WC predicts that ScCuGe (P-62m) (remark: doubtful: it includes the strain energy of another functional's geometry) has a formation energy of -0.71 eV per atom. GAM gives SrZnPt$_2$Sn (I-4m2) a formation energy of -0.43 eV per atom. DFT-HSE06 gives ZrFe$_3$Co$_2$ (Imm2) a formation energy of -0.24 eV per atom. MACE-MPA-0 (machine-learned potential) predicts that Li$_2$InAlSe$_2$S$_2$ (C2) has a formation energy of -1.05 eV per atom. DFT (LDA) gives CdHg$_2$Te$_3$ (Cmc2$_1$) a formation energy of -0.17 eV per atom. r²SCAN-L predicts that Ti$_4$C$_2$SiSn (P-6m2) (remark: doubtful: it includes the strain energy of another functional's geometry) has a formation energy of -0.79 eV per atom. LAK predicts that HfZrSiP (R3m) has a formation energy of -0.88 eV per atom. DFT-r2SCAN predicts that ZrSiC$_2$ (Cm) has a formation energy of -0.19 eV per atom. DFT-HSE06 gives Rb2CrCl4 (I4/mmm) a formation energy of -1.84 eV per atom. DFT-r2SCAN predicts that CaLa2AlO (P4/mmm) has a formation energy of -1.44 eV per atom. DFT (LDA) gives Cu$_2$GaTlS$_4$ (I-42m) a formation energy of -0.51 eV per atom. DFT-HSE06 gives CaZn3 (Pm-3m) a formation energy of -0.05 eV per atom. DFT-r2SCAN predicts that ZnAg6Al (P-6m2) has a formation energy of -0.02 eV per atom. DFT-HSE06 predicts that MgZn$_3$Se$_4$ (Pmm2) (remark: doubtful: it includes the strain energy of another functional's geometry) has a formation energy of -1.00 eV per atom. DFT-HSE06 gives Ba$_4$N$_2$BrI (R-3m) a formation energy of -1.22 eV per atom. SevenNet-0 (machine-learned potential) predicts that HfCo2Si2 (I4/mmm) has a formation energy of -0.80 eV per atom. RPA@PBEsol predicts that CoAl$_4$ (R-3m) (remark: doubtful: it includes the strain energy of another functional's geometry) has a formation energy of -0.08 eV per atom. As measured, CoAl4 (phase not stated) has a formation enthalpy of -38.5 kcal/mol (298 K). DFT-HSE06 predicts that BaSr$_2$Y (P4/mmm) has a formation energy of 0.16 eV per atom. PET-MAD-S 1.6 (machine-learned potential) gives Ga3AlP2As2 (R3m) a formation energy of -0.52 eV per atom. DFT-r2SCAN predicts that CaGeP$_2$O$_8$ (C2/m) has a formation energy of -2.52 eV per atom. TPSS predicts that Mg$_4$Se$_3$Te (Cm) (remark: doubtful: it includes the strain energy of another functional's geometry) has a formation energy of -1.22 eV per atom. vdW-DF3-opt1 gives Cd$_3$HgTl$_4$Cl$_4$ (I-42m) (remark: doubtful: it includes the strain energy of another functional's geometry) a formation energy of -0.63 eV per atom. r²SCAN+rVV10 predicts that ScHBrI (P6$_3$mc) has a formation energy of -1.51 eV per atom. DFT (LDA) gives InGa3AsSb3 (Pm) (remark: doubtful: it includes the strain energy of another functional's geometry) a formation energy of -0.11 eV per atom.